Simulation summary

Mg diffusion along the bcc Mo Σ5[001](210) STGB
functional: r2SCAN
remark: this method missed its lab check; may depend on the cell's width
migration energy of the substitutional magnesium–molybdenum vacancy complex along [001]: 2.27 eV
migration energy of the substitutional magnesium–molybdenum vacancy complex along [1-20]: 2.76 eV
Mg interstitial(cy) migration barrier along [1-20]: 1.92 eV